DFT results

a (112)-oriented HgNaAsS4 surface (space group #82) was studied in r2SCAN+rVV10, where its surface energy per unit area equals 0.41 J/m2. As measured, Co21Ge2B6 (Fm-3m) has a saturation moment per atom of 0.406 μB (Cr23C6 type). Within r2SCAN, Co21Ge2B6 (space group Fm-3m) is found to have a largest atomic magnetic moment of 2.09 Bohr magnetons, a saturation magnetization of 1.03 T, an absolute value of the spin polarization at EF of 48 % and an energy gain of the FM state over the most stable alternative spin configuration of 26 meV per magnetic atom. Within HSE06, RaCu2O4 (space group Cmmm) is found to have a calculated energy band gap of 2.74 eV. Within r2SCAN, Li3Zr2TiRh3Sn2Ge (space group Imm2) is found to have an ion-clamped dielectric constant (r²SCAN) of 17.65.